{"formula": "hydroxylated α-cristobalite SiO₂(101) surface with a single-silanol density of 4.9 OH/nm²", "case": "etch step (*CH2)2(*O)SiF + H(g) → (*CH2)(*O)SiHF + *CH2• (H• breaking the Si-C back bond, from the Si side; CH2 in place of two of the site's O neighbours), 1.63 nm² surface cell", "xc": "ωB97M-V//r2SCAN+rVV10", "remark": "r2SCAN+rVV10 missed its lab check on barriers; semilocal DFT tends to lower or remove radicals' barriers", "activation barrier (from the adsorbed state) [eV]": 0.82}
{"formula": "hydrogen-passivated germanium (110) surface outside the reaction site", "case": "reaction PCl3(g) → PCl2* + Cl* (dissociative adsorption) at two bonded surface atoms (bare Ge and bare Ge), 1.36 nm² surface cell", "xc": "r2SCAN+rVV10", "remark": "this method missed its lab check on barriers; a lower path may exist", "activation barrier (from the adsorbed state) [eV]": 0.41, "transition-state energy (relative to the separated reactants) [eV]": -0.18, "reverse barrier [eV]": 2.10, "overall barrier (largest rise from any state to a later one) [eV]": 0.41}